| compound | case | method | Ga–As(leaving group) distance [Å] | imaginary frequency magnitude [cm^-1] |
|---|---|---|---|---|
| TS3 for Ga–As cleavage by H$_{3}$PO$_{4}$ in the GaAs cluster model Ga(OH)$_{2}$(H$_{2}$O)-AsH$_{2}$ in aqueous solution | 4 further explicit waters, etchant at 1 mol/L, a path on which the metal first binds the new group; at this point: Ga-As breaks | B3LYP-D4/C-PCM | 3.248 | 36 |